RPBE gives He migration by the interstitial mechanism in Ni in Fm-3m (path: the lowest for long-range travel) (remark: it may have changed its form; this method missed its lab check) an activation energy for migration in the most favorable orientation, (111) biaxial strain of +2% of 0.096 eV.